DFT results

Al-for-Ge substitution at plane 5, site 3 (1 Ge + 3 Si coordination) in a-Ti0.50(Si,Ge)0.50-on-Si0.5Ge0.5 contact sample 13
functional: HSE06 + SOC
segregation energy with respect to a bulk site: -0.25 eV
change in electron barrier height (ΔΦB,n): 0.700 eV

B substituting for Si in plane 5 (site 2, 4 Si neighbors) at the a-Ti0.50Si0.50/Si interface, sample 20
functional: r²SCAN (VASP, relaxed, k points: 4)
segregation energy with respect to a bulk site: -0.24 eV
change in electron barrier height (ΔΦB,n): 1.079 eV
dopant-induced volume change: -11.4 Å³

Sn in a void of the film (site 2, with 3 Ti and 6 Si as neighbours) at a contact of amorphous Ti0.50Si0.50 on Si, sample 1
functional: r²SCAN (our DFT code, unrelaxed, spin orbit: False)
segregation energy with respect to a bulk site: 5.59 eV
change in electron barrier height (ΔΦB,n): -0.026 eV

P dopant occupying Si site 24 in the amorphous Ti0.50Si0.50 contact film on Si (wide sample 7, neighboring atoms: 6 Ti and 3 Si)
functional: HSE06 + SOC
segregation energy with respect to a bulk site: -0.86 eV
change in electron barrier height (ΔΦB,n): -0.005 eV

Sn for Si in plane 2 (site 1, with 1 Ge and 3 Si as neighbours) at a contact of amorphous Ti0.50(Si,Ge)0.50 on Si0.5Ge0.5, sample 13
functional: HSE06 + SOC
segregation energy with respect to a bulk site: 0.11 eV
change in electron barrier height (ΔΦB,n): -0.005 eV

Ga for Ge in the film (site 13, with 8 Ti and 1 Si as neighbours) at a contact of amorphous Ti0.50(Si,Ge)0.50 on Si0.5Ge0.5, sample 3
functional: HSE06 + SOC
segregation energy with respect to a bulk site: -0.31 eV
change in electron barrier height (ΔΦB,n): -0.013 eV

a-Ti0.50(Si,Ge)0.50/Si0.5Ge0.5 contact sample 4 with interstitial B in the film (site 3, neighbors: 1 Ti, 2 Ge, 1 Si)
functional: HSE06 + SOC
segregation energy with respect to a bulk site: -0.91 eV
change in electron barrier height (ΔΦB,n): 0.187 eV

B for Si in plane 2 (site 4, with 4 Si as neighbours) at a contact of amorphous Pt0.50Si0.50 on Si, sample 2
functional: r²SCAN (VASP, relaxed)
segregation energy with respect to a bulk site: -0.15 eV
change in electron barrier height (ΔΦB,n): 0.226 eV
dopant-induced volume change: -11.7 Å³

a-Ti0.50(Si,Ge)0.50/Si0.5Ge0.5 contact sample #13 with C_Ge at film site #1 (5 Ti + 1 Ge coordination)
functional: r²SCAN (our DFT code, on VASP's structure)
segregation energy with respect to a bulk site: -0.76 eV
change in electron barrier height (ΔΦB,n): 0.178 eV

P for Si in plane 1 (site 3, with 4 Ti and 2 Si as neighbours) at a contact of amorphous Ti0.50(Si,Ge)0.50 on Si0.5Ge0.5, sample 6
functional: r²SCAN (VASP, unrelaxed, cells: 2, k points: 2)
segregation energy with respect to a bulk site: -1.49 eV
change in electron barrier height (ΔΦB,n): -0.064 eV